Calculated properties

Compound  Case  Functional  Remark  Result
the gas-phase protolysis Pt(CH2CHCH2)2 + CH3CH2OH → Pt(CH2CHCH2)(CH3CH2O) + CH3CHCH2  -  ωB97M-V//ωB97X-D3(BJ)  this method missed its lab check on activation energies; the saddle lies below the separated products  enthalpy of activation at 298 K (singlet pathway, from separated reactants) 59.2 kJ/mol
gas-phase formation of RuO(C2H5)F3 and Zn(C2H5)F from RuOF4 and Zn(C2H5)2 via ligand exchange  -  r²SCAN-D4//ωB97X-D3(BJ) (ωB97X-V for some structures)  not checked against measurements; a lower saddle may exist  enthalpy of activation at 298 K (singlet pathway, from separated reactants) -35.5 kJ/mol
homogeneous gas-phase protolytic reaction between WBr5 and CH3OH producing W(CH3O)Br4 and HBr  -  ωB97M-V//ωB97X-D3(BJ)  this method missed its lab check on activation energies; strong spin-orbit coupling is left out  enthalpy barrier at 298 K with respect to the free reactants on the doublet potential energy surface -7.3 kJ/mol
gas-phase abstraction Al(CH3CH(CH3)O)(CH3)2 + Br → Al(CH3CH(CH3)O)(CH2)(CH3) + HBr  -  r²SCAN-D4//ωB97X-D3(BJ)  the same calculation in ωB97M-V missed its lab check on activation energies; the saddle lies below the separated products  enthalpy barrier at 298 K with respect to the free reactants on the doublet potential energy surface 9.7 kJ/mol
homogeneous gas-phase protolytic reaction between Nb(CH3)3Cl2 and HI producing Nb(CH3)2Cl2I and CH4  -  CCSD(T)//ωB97X-D3(BJ)  the same calculation in ωB97M-V missed its lab check on activation energies; its basis overbinds saddles with such heavy atoms, so the barrier is probably too low  enthalpy of activation at 298 K (singlet pathway, from separated reactants) 27.1 kJ/mol
homogeneous gas-phase protolytic reaction between Ti(CH3)Cl3 and HI producing Ti(CH3)Cl2I and HCl  -  CCSD(T)//ωB97X-D3(BJ)  the same calculation in ωB97M-V missed its lab check on activation energies; its basis overbinds saddles with such heavy atoms, so the barrier is probably too low  enthalpy of activation at 298 K (singlet pathway, from separated reactants) 53.7 kJ/mol
the gas-phase reaction Ru(dmpd)2 + SiH(NH2)3 → RuH(dmpd) + Si(NH2)3(CH(C(CH2)(CH3))2)  second reactant: a molecular model of a hydride on nitride; surface modeled: silicon nitride; dmpd: 2,4-dimethylpentadienyl  r²SCAN-D4//ωB97X-D3(BJ)  not checked against measurements; the saddle lies below the separated products; another of the model's groups binds in the highest saddle, which may lie too low  enthalpy of activation at 298 K (singlet pathway, from separated reactants) 158.0 kJ/mol
the gas-phase ligand exchange WH2Cl3 + SiH4 → WH3Cl2 + SiH3Cl  -  PW6B95-D3(BJ)//ωB97X-D3(BJ)  not checked against measurements; a structure keeps a stray imaginary mode; strong spin-orbit coupling is left out  enthalpy barrier at 298 K with respect to the free reactants on the doublet potential energy surface 46.9 kJ/mol
gas-phase oxidative addition CuCp + H2O → CuHCp(OH)  -  CCSD(T)//ωB97X-D3(BJ)  the same calculation in ωB97M-V missed its lab check on activation energies; its basis overbinds saddles with such heavy atoms, so the barrier is probably too low  enthalpy of activation at 298 K (singlet pathway, from separated reactants) 55.3 kJ/mol
IrCl3 + N2O → IrOCl3 + N2 (O transfer, gas phase)  -  PBE0-D3(BJ)//ωB97X-D3(BJ)  the same calculation in ωB97M-V missed its lab check on activation energies; strong spin-orbit coupling is left out; a far lower saddle may exist  activation enthalpy at 298 K relative to the separated reactants on the triplet surface 52.8 kJ/mol
the gas-phase oxidative addition Co(CO)3 + CH4 → CoH(CH3)(CO)3  -  PBE0-D3(BJ)//ωB97X-D3(BJ)  the same calculation in ωB97M-V missed its lab check on activation energies  enthalpy barrier at 298 K with respect to the free reactants on the doublet potential energy surface 85.1 kJ/mol
gas-phase reaction MoCp2 + Si(OH)(CH3)(OSiH3)2 → MoH(OSi(CH3)(OSiH3)2)Cp2  second reactant: a molecular model of a silanol beside a methyl; surface modeled: a low-k organosilicate  ωB97M-V//ωB97X-D3(BJ)  not checked against measurements  activation enthalpy at 298 K relative to the separated reactants on the triplet surface 82.4 kJ/mol
gas-phase ligand exchange AlH(CH3CH(CH3)O)(CH3) + SiH4 → AlH2(CH3CH(CH3)O) + SiH3CH3  -  ωB97M-V//ωB97X-D3(BJ)  not checked against measurements  enthalpy of activation at 298 K (singlet pathway, from separated reactants) 108.0 kJ/mol
gas-phase ligand exchange Pt(CH3)3Cp + GeH4 → PtH(CH3)2Cp + GeH3CH3  -  r²SCAN-D4//ωB97X-D3(BJ)  not checked against measurements; part of the path wasn't followed, so the barrier may be higher  enthalpy of activation at 298 K (singlet pathway, from separated reactants) 123.3 kJ/mol
the gas-phase protolysis NbH3Cp2 + N2H4 → NbH3(NH2NH)Cp + CpH  -  ωB97M-V//ωB97X-D3(BJ)  this method missed its lab check on activation energies  enthalpy of activation at 298 K (singlet pathway, from separated reactants) 133.5 kJ/mol
gas-phase protolysis SiCl(CH3)3 + CH3C(O)OH → SiCl(CH3)2(OC(CH3)(O)) + CH4  -  CCSD(T)//ωB97X-D3(BJ)  the same calculation in ωB97M-V missed its lab check on activation energies  enthalpy of activation at 298 K (singlet pathway, from separated reactants) 151.6 kJ/mol